Computed values

Ga_Hf near the a-HfO₂/a-InGaZn₄O₇ interface (d = 0.7 Å from interface 1 into a-HfO₂, local coordination 5 × O) was studied in TASK (remark: one site in one model; a metastable level in HSE06; the glass itself may hold the carrier; the same calculation in HSE06 missed its lab check), where its transition level above valence band of amorphous InGaZn4O7 (+1/0) equals 0.21 eV.
interstitial oxygen near the interface between amorphous Al₂O₃ and the underlying amorphous InGaZn₄O₇ (amorphous Al₂O₃ layer, 2.3 Å away from interface 2, bonded to 3 aluminum atom(s) when the charge is 0 and 3 when it is -2) was studied in HSE06 (remark: one site in one model; a metastable level; the defect moves or rebonds away from this site; not converged with the cell's size; this method missed its lab check), where its transition level above valence band of amorphous InGaZn4O7 (0/-1) equals 1.86 eV, its transition level below conduction band of amorphous InGaZn4O7 (0/-1) equals 0.61 eV, its transition level above valence band of amorphous Al2O3 (0/-1) equals 1.83 eV, its transition level below conduction band of amorphous Al2O3 (0/-1) equals 3.60 eV, its transition level above valence band of amorphous InGaZn4O7 (-1/-2) equals 1.41 eV and its transition level below conduction band of amorphous InGaZn4O7 (-1/-2) equals 1.06 eV.